Computed values

At the PBEsol ΔSCF on r2SCAN geometries level, F replacing C next to Sc replacing Si (FC–ScSi) in 4H-SiC in P63mc, hexagonal (4H polytype, charge 0, on the C site with 4 Si at 1.89 Å and the Si site with 4 C at 1.89 to 1.90 Å, atom: Sc with 1 F at 2.01 Å and 3 C at 2.11 to 2.12 Å, part of the defect) (remark: such values missed their lab check, which had only other elements) shows a core-level Sc 2p binding-energy shift (relative to Sc on Si's site at charge -1) of 0.98 eV.